Crystal; Space group; System; Functional; Remark; Isotropic ²⁹Si hyperfine coupling a [MHz]; Axial ²⁹Si hyperfine coupling b (A∥ = a + 2b) [MHz]
3C-silicon carbide; F-43m; Fe_Si, 3C polytype, charge +2, spin 1, about Td symmetry, nucleus: Si with 4 C at 1.88 to 1.89 Å, 4.37 Å from the atom with the most spin, mean of 6 alike; DFT-HSE06; "may be spin-contaminated; the isotropic part lacks core polarization"; -0.77; -0.25
c-silicon; -; Pt_Si-Sb_Si pair, charge 0, spin 1/2, about Cs symmetry, nucleus: Si with 3 Si at 2.33 to 2.35 Å and 1 Sb at 2.53 Å, 4.07 Å from the atom with the most spin; DD-PBE0 on HSE06 geometries; the isotropic part lacks core polarization; -14.0; -4.02